Calculated properties

We ran LDA on Ca2AlGeP [P2_1/m, monoclinic] and found that its computed band gap is 0.00 eV.
When Rb2CrH5 [P4/mmm, tetragonal] is calculated with LDA (remark: not the ground state; doubtful: it includes the strain energy of another functional's geometry), the formation energy is -0.14 eV per atom.
When InAlPSb [Pmm2] (at 0.5 GPa) is calculated with r2SCAN, the softest optical mode frequency at q = 0 (negative if unstable) is 68.88 cm-1, the average lattice thermal conductivity at 300 K is 23.19 W/mK and the directionally averaged lattice thermal conductivity at 300 K without isotope scattering is 23.43 W/mK.
We ran PBEsol on Al3BN2P2 [Pm, monoclinic] and found that its formation energy is -0.72 eV per atom.
We ran AM05 on GeSiS4 [I-4, tetragonal] and found that its electron band mass is 0.98 m₀.
When HgZnTe2 [P-4m2, tetragonal] (biaxial ε_∥ = -1.5%, (001) plane) is calculated with HSE06, the computed band gap is 0.90 eV.
When Sn4PbSi3 [R3m] is calculated with r2SCAN, the cell volume per atom is 29.9 Å^3/atom.
We ran PBEsol on Sc4In2O [I4/mmm, tetragonal] and found that its softest optical mode frequency at q = 0 (negative if unstable) is 87.02 cm-1.
We ran MACE-MPA-0 (machine-learned potential) on Ga7P3As3Sb [R3m] and found that its softest optical mode frequency at q = 0 (negative if unstable) is 33.00 cm-1.
We ran PBEsol on IrNi5 [Cmmm, orthorhombic] (biaxial ε_∥ = -0.75%, (010) plane) and found that its softest optical mode frequency at q = 0 (negative if unstable) is 154.8 cm-1.
When Mg2Pb4TeSSe4 [C2/m, monoclinic] is calculated with PBEsol, the formation energy is -0.70 eV per atom.
We ran PBEsol on TiSi2C3 [P6_3mc, hexagonal] (uniaxial strain ∥ [0001]: +2%) and found that its E_strained − E_unstrained is 5.259 meV per atom and its uniaxial stress (tension positive) is 7.599 GPa.